crystal, method, nearest-neighbor Os distance at the saddle point of the minimum-barrier hop [Å], "height h at the TS of the most favorable hop, above the top atom of the clean surface [Å]", q_Bader at the saddle point of the easiest hop [e], Hirshfeld spin moment (absolute value) of the diffusing adatom at the top of the lowest hopping barrier [μB]
single boron atom on the (0001) face of osmium, r²SCAN+rVV10, 1.98, 1.34, 0.09, 0.00